Calculations on LaAgMg3In2 (P-4m2) with PET-OMAD-S (machine-learned potential) yield a transverse speed of sound in a polycrystal of 2.305 km/s and an elastic Debye temperature of 263.0 K.

With SevenNet-0+D3(BJ) (machine-learned potential), we obtain for monoclinic Mg4ZnCdO6 (C2/m, no. 12) a transverse speed of sound in a polycrystal of 3.788 km/s and an elastic Debye temperature of 581.4 K.

Calculations on monoclinic TaV2N (C2/m, no. 12) with DFT-HSE06 yield a transverse speed of sound in a polycrystal of 3.449 km/s and an elastic Debye temperature of 499.0 K.

With DFT-r2SCAN, we obtain for monoclinic BaY2O3 (C2/m, no. 12) a transverse speed of sound in a polycrystal of 3.371 km/s and an elastic Debye temperature of 440.5 K.

Calculations on monoclinic Ba6Bi2SbBr3 (C2/m, no. 12) with DFT-PBEsol yield a transverse speed of sound in a polycrystal of 1.525 km/s and an elastic Debye temperature of 146.3 K.

Calculations on monoclinic K2NaSc3Se6 (Cm, no. 8) with DFT-PBEsol yield a transverse speed of sound in a polycrystal of 2.505 km/s and an elastic Debye temperature of 284.9 K.

With PET-OMAD-S (machine-learned potential), we obtain for cubic Mg3BeSe4 (P-43m, no. 215) a transverse speed of sound in a polycrystal of 2.420 km/s and an elastic Debye temperature of 281.7 K.

Calculations on orthorhombic Al4P2AsSb (Pmm2, no. 25) with PET-MAD-S 1.6+D3(BJ) (machine-learned potential) yield a transverse speed of sound in a polycrystal of 3.423 km/s and an elastic Debye temperature of 399.4 K.

With DFT-PBEsol, we obtain for tetragonal ordered Sn0.25Si0.75S2 (P-4, no. 81) a transverse speed of sound in a polycrystal of 2.382 km/s and an elastic Debye temperature of 275.6 K.

With DFT-PBEsol, we obtain for orthorhombic AlAsO4 (Cmmm, no. 65) a transverse speed of sound in a polycrystal of 5.386 km/s and an elastic Debye temperature of 853.5 K.

With DFT-PBEsol, we obtain for orthorhombic Be2Cd2STe3 (Pmm2, no. 25) a transverse speed of sound in a polycrystal of 2.030 km/s and an elastic Debye temperature of 230.4 K.

Calculations on monoclinic CdZnHg2SeTe3 (Cm, no. 8) with PET-OMAD-S (machine-learned potential) yield a transverse speed of sound in a polycrystal of 1.427 km/s and an elastic Debye temperature of 151.7 K.

Calculations on tetragonal Zr8CuAgGa2 (P422, no. 89) with PET-OMat-S (machine-learned potential) yield a transverse speed of sound in a polycrystal of 1.931 km/s and an elastic Debye temperature of 237.3 K.

With PET-OMAD-S (machine-learned potential), we obtain for MgZnCd2S3Se (Cm) a transverse speed of sound in a polycrystal of 2.089 km/s and an elastic Debye temperature of 244.3 K.

Calculations on tetragonal Ti6Ru2Zn3Cd (I4mm, no. 107) with MACE-MPA-0 (machine-learned potential) yield a transverse speed of sound in a polycrystal of 2.655 km/s and an elastic Debye temperature of 353.6 K.

Calculations on orthorhombic MgCdCu4O6 (Pmm2, no. 25) with DFT-PBEsol yield a transverse speed of sound in a polycrystal of 2.522 km/s and an elastic Debye temperature of 380.5 K.

With PET-OMAD-S (machine-learned potential), we obtain for Sr4Mg4SiGe3 (Pm) a transverse speed of sound in a polycrystal of 2.887 km/s and an elastic Debye temperature of 324.1 K.

Calculations on rhombohedral FeZnSn2O6 (R3, no. 146) with DFT-PBEsol yield a transverse speed of sound in a polycrystal of 2.678 km/s and an elastic Debye temperature of 398.2 K.

With EAM (force field), we obtain for rhombohedral Ta3Mo3Pt2 (R32, no. 155) a transverse speed of sound in a polycrystal of 2.338 km/s and an elastic Debye temperature of 304.5 K.

Calculations on Sr5EuMg2Ag4 (I4/mmm) with DFT-PBEsol yield a transverse speed of sound in a polycrystal of 1.690 km/s and an elastic Debye temperature of 180.6 K.

With DFT-PBEsol, we obtain for orthorhombic Sr2PdO4 (Cmmm, no. 65) a transverse speed of sound in a polycrystal of 3.063 km/s and an elastic Debye temperature of 399.6 K.

Calculations on tetragonal MgAlGaSnAs4 (I-4, no. 82) with PET-MAD-S 1.6 (machine-learned potential) yield a transverse speed of sound in a polycrystal of 2.588 km/s and an elastic Debye temperature of 292.9 K.

Calculations on monoclinic HfAg (P21/m, no. 11) with DFT-HSE06 yield a transverse speed of sound in a polycrystal of 1.244 km/s and an elastic Debye temperature of 154.8 K.

With HISS, we obtain for orthorhombic MgRuSn (Pmmm, no. 47) a transverse speed of sound in a polycrystal of 2.962 km/s and an elastic Debye temperature of 361.9 K.